DFT results

compound; space group; system; method; result
monoclinic ScGaAl2N4; P2/m; -; PBEsol; "lowest Γ-point phonon frequency excluding acoustic modes (imaginary reported as negative) 152.2 cm-1; mean high-frequency relative permittivity 7.403"
tetragonal Mg4YNbO8; I-4; -; SevenNet-l3i5 (machine-learned potential); lowest Γ-point phonon frequency excluding acoustic modes (imaginary reported as negative) 88.69 cm-1
CuAu-I GaAlAs2; -; +2% biaxial strain in the (001) plane, other dimensions held; PET-OMat-S (machine-learned potential); lowest Γ-point phonon frequency excluding acoustic modes (imaginary reported as negative) 89.12 cm-1
Mg3Sb2; P-3m1; -2.25% biaxial strain in the (0001) plane; MACE-MPA-0+D3(BJ) (machine-learned potential); lowest Γ-point phonon frequency excluding acoustic modes (imaginary reported as negative) 73.80 cm-1
Pb3S2Se; Immm; +1.5% uniaxial strain along [100], other dimensions held; PET-MAD-S 1.6 (machine-learned potential); lowest Γ-point phonon frequency excluding acoustic modes (imaginary reported as negative) -26.68 cm-1
ZrTiO4; P-4m2; at 12 GPa; PET-MAD-S 1.6 (machine-learned potential); lowest Γ-point phonon frequency excluding acoustic modes (imaginary reported as negative) -153.6 cm-1
cubic CrAu7; Fm-3m; -; PET-OMat-S (machine-learned potential); lowest Γ-point phonon frequency excluding acoustic modes (imaginary reported as negative) 49.17 cm-1
orthorhombic Sr2Ca2As2O; Imm2; -; PBEsol; lowest Γ-point phonon frequency excluding acoustic modes (imaginary reported as negative) 69.44 cm-1